r2SCAN predicts that a Ga atom (bonded to 4 O; 3.69 Å from the defect) at interstitial H (charge +1; as a hydroxyl; nearest metals Ga at 2.4 Å, Ga at 2.5 Å, Ga at 2.9 Å, Ga at 3.1 Å and Zn at 3.3 Å) in a-Ga-Zn-O (cation ratio Ga:Zn = 5:1) (remark: not checked against measurements; a learned potential made the glass; without the cell's charged background, about 0.2 eV higher per unit of positive charge; with the core hole its sign may differ) has an initial-state Ga 1s binding energy relative to the average for gallium in the defect-free film of 0.40 eV and a defect-induced initial-state shift in the Ga 1s binding energy of the same atom of 0.01 eV.
r2SCAN gives a Ga atom (bonded to 4 O; 3.38 Å from the defect) at interstitial H (charge +1; as a hydroxyl; nearest metals Zn at 2.4 Å, Ga at 2.4 Å, In at 2.6 Å, In at 2.6 Å and In at 2.7 Å) in In-Ga-Zn oxide (amorphous, 1:2:1 metal atomic ratio) (remark: not checked against measurements; a learned potential made the glass; without the cell's charged background, about 0.2 eV higher per unit of positive charge; with the core hole its sign may differ) an initial-state Ga 1s binding energy relative to the average for gallium in the defect-free film of 0.61 eV and a defect-induced initial-state shift in the Ga 1s binding energy of the same atom of 0.17 eV.
r2SCAN gives a Ga atom (bonded to 4 O; 2.86 Å from the defect) at an O vacancy holding one H (charge -1; as H on metal; the missing O was bonded to 3 Ga; nearest metals Ga at 1.9 Å, Ga at 2.2 Å, Ga at 2.5 Å, Ga at 2.5 Å and Ga at 2.9 Å) in a-In-Ga-O (cation ratio In:Ga = 1:2) (remark: not checked against measurements; a learned potential made the glass; metals trap two of the electrons, and in HSE06 such forms are almost never as stable as charge +1; includes a lasting rearrangement of the glass; without the cell's charged background, about 0.2 eV higher per unit of positive charge; with the core hole its sign may differ) an initial-state Ga 1s binding energy relative to the average for gallium in the defect-free film of -0.15 eV and a defect-induced initial-state shift in the Ga 1s binding energy of the same atom of -0.07 eV.
r2SCAN gives a Ga atom (bonded to 4 O and 1 H; to 4 O without the defect; 1.69 Å from the defect) at interstitial H (charge -1; as H on metal; nearest metals Zn at 1.7 Å, Ga at 1.7 Å, Ga at 2.8 Å, Ga at 3.0 Å and Ga at 3.4 Å) in a-Ga-Zn-O (cation ratio Ga:Zn = 2:1) (remark: not checked against measurements; a learned potential made the glass; usually not the lowest form at this charge; without the cell's charged background, about 0.2 eV higher per unit of positive charge; with the core hole its sign may differ) an initial-state Ga 1s binding energy relative to the average for gallium in the defect-free film of 0.38 eV and a defect-induced initial-state shift in the Ga 1s binding energy of the same atom of 0.23 eV.